Simulation summary

Within HSE06 hybrid DFT, Sn4O (Pm-3m) is found to have a formation energy per atom of -0.09 eV per atom. AuPd (P-6m2) was studied in HSE06 hybrid DFT, where its formation energy per atom equals -0.08 eV per atom. Within PET-OMAD-S+D3(BJ) (machine-learned potential), ordered Ba$_{0.25}$Ca$_{0.75}$S (Cmmm) is found to have a formation energy per atom of -2.31 eV per atom. CaMgVI$_6$ (P312) was studied in rVV10, where its formation energy per atom equals -1.39 eV per atom. HfTi$_5$N$_6$ (P-6m2) was studied in HSE06 hybrid DFT, where its formation energy per atom equals -1.71 eV per atom. In$_2$Al$_2$N$_3$Sb (Cm) was studied in r²SCAN+SOC (remark: doubtful: it includes the strain energy of another functional's geometry), where its formation energy per atom equals -0.37 eV per atom. MoIn$_4$ (Im-3m) was studied in DFT-LDA, where its formation energy per atom equals 0.00 eV per atom. Within r2SCAN meta-GGA, ordered Ba$_2$NCl$_{0.5}$I$_{0.5}$ (R-3m) is found to have a formation energy per atom of -1.48 eV per atom. Ti$_2$CSb (R-3m) was studied in PET-OMat-S (machine-learned potential), where its formation energy per atom equals -0.68 eV per atom. Ru$_5$Rh$_3$ (Amm2) was studied in BEEF-vdW, where its formation energy per atom equals 0.02 eV per atom. Within r²SCAN+rVV10, ordered HfS$_{1.25}$Te$_{0.75}$ (P3m1) is found to have a formation energy per atom of -1.51 eV per atom. Within r2SCAN meta-GGA, TaSiP (P4/nmm) is found to have a formation energy per atom of -0.66 eV per atom.